Computed values

An O atom (bonded to 1 Al at 1.87 Å, 1 Zn at 1.93 Å and 1 In at 2.11 Å; 2.1 Å from the defect's centre; 0.6 Å into the amorphous In3GaZn2O8 from the interface) at an In vacancy with added H (charge +1; spin moment 1 μB; 1.6 Å into the amorphous In3GaZn2O8 from the interface) in a stack of a-Al₂O₃ on a-In₃GaZn₂O₈ was studied in r2SCAN ΔSCF on HSE06 geometries (remark: atoms' shifts narrowly missed their lab check; one small model of the interface; the mean of any spin-split line; the passivant doesn't stay bonded at the defect), where its core-level O 1s binding-energy shift (relative to the same atom without the defect) equals -0.24 eV.
An indium–vacancy defect pair (In_{Hf}–V_{O}) in monoclinic hafnium oxide (charge -3, on the O site with 3 Hf at 2.04 to 2.14 Å, atom: O with 2 Hf at 2.02 to 2.08 Å and 1 In at 2.14 Å, 2.1 Å from the defect) was studied in r2SCAN ΔSCF (remark: such values missed their lab check), where its core-level O 1s binding-energy shift (relative to the same site in the perfect crystal) equals -0.98 eV, its core-level O 1s binding-energy shift (relative to the mean over O's sites in the perfect crystal) equals -1.23 eV, its initial-state part of the O 1s shift (relative to the same site in the perfect crystal) equals -0.76 eV and its final-state (screening) part of the O 1s shift (relative to the same site in the perfect crystal) equals -0.22 eV.
Within PBEsol ΔSCF on r2SCAN geometries, a vacancy of O next to interstitial H in alpha-SnO (space group P4/nmm) (charge +1, atom: O with 4 Sn at 2.19 to 2.29 Å, 2.6 Å from the defect) (remark: such values missed their lab check; the H fills the vacancy) is found to have a core-level O 1s binding-energy shift (relative to the perfect crystal) of 0.22 eV.
Within PBEsol ΔSCF on HSE06 geometries, an O atom (bonded to 1 Si at 1.62 Å, 1 Zr at 2.17 Å and 1 Hf at 2.45 Å; 2.9 Å from the defect's centre; 0.2 Å into the amorphous SiO2 from the interface) at an O vacancy with added Cl (charge +1; 0.6 Å into the orthorhombic Hf0.5Zr0.5O2 from the interface) in a stack of Hf₀.₅Zr₀.₅O₂ (orthorhombic, (100) orientation) on SiO₂ (amorphous) (remark: atoms' shifts narrowly missed their lab check; one small model of the interface; the alloy is an ordered stand-in; includes this model's interface dipole) is found to have a core-level O 1s binding-energy shift (relative to the mean line inside the orthorhombic Hf0.5Zr0.5O2 without the defect) of 0.77 eV, an initial-state part of the O 1s shift (relative to the mean line inside the orthorhombic Hf0.5Zr0.5O2 without the defect) of 0.16 eV and a final-state (screening) part of the O 1s shift (relative to the mean line inside the orthorhombic Hf0.5Zr0.5O2 without the defect) of 0.61 eV.
Within HSE06 ΔSCF on r2SCAN+rVV10 geometries, an O atom (in C3H7AlO; bonded to C and Al, and to Ga of the surface) of the adsorbed product of the step O-H* + O-AlMe(OiPr)* → (O)2Al(OiPr)* + CH4 (earlier: AlMe2(OiPr) monomer binds at O-H and loses Me as CH4) on am-InGaZnO₄ with a surface OH concentration of 6.9 per nm² (coverage 0.86 per nm²) (remark: not checked against measurements; one small patch, and a learned potential made the glass; the surface is metastable, as it has a lower form; the product may have lower forms) is found to have a core-level O 1s binding-energy shift (relative to O bonded to C and Al in gaseous AlMe2(OiPr)) of 0.24 eV.
Within HSE06 ΔSCF on r2SCAN geometries, Mg on Zr's site next to N on O's site in monoclinic ZrO2 (space group P21/c) (charge +3, on the O site with 3 Zr at 2.05 to 2.16 Å, atom: O with 1 N at 1.28 Å, 1 Mg at 2.24 Å and 2 Zr at 2.44 to 2.59 Å, 1.3 Å from the defect) (remark: such values missed their lab check) is found to have a core-level O 1s binding-energy shift (relative to the same site in the perfect crystal) of 4.90 eV and a core-level O 1s binding-energy shift (relative to the mean over O's sites in the perfect crystal) of 4.65 eV.
Within HSE06 ΔSCF on r2SCAN geometries, an O atom (neighbours Zn at 2.01 Å (which has 4 O), Zn at 2.04 Å (5 O), In at 2.16 Å (6 O), In at 2.17 Å (5 O)) in In-Zn-O in the amorphous phase (In:Zn at. ratio 1:2) (defect-free, quenched sample 6) (remark: not checked against measurements; a learned potential made the glass) is found to have a core-level O 1s binding-energy shift (relative to its element's mean in the defect-free film) of -0.22 eV.
An O atom (neighbours In at 2.18 Å (which has 6 O), In at 2.19 Å (5 O), In at 2.21 Å (5 O), In at 2.36 Å (5 O); 3.35 Å from the defect) at an O vacancy holding one H (charge +1; as H on metal; the missing O was bonded to 1 In and 2 Zn; nearest metals Zn at 1.8 Å, Zn at 1.9 Å, In at 2.0 Å, In at 3.2 Å and In at 3.7 Å) in In-Zn-O in the amorphous phase (In:Zn at. ratio 5:1) was studied in LAK ΔSCF on r2SCAN geometries (remark: not checked against measurements; a learned potential made the glass; without the cell's charged background, about 0.2 eV higher per unit of positive charge), where its core-level O 1s binding-energy shift (relative to its element's mean in the defect-free film) equals 0.33 eV.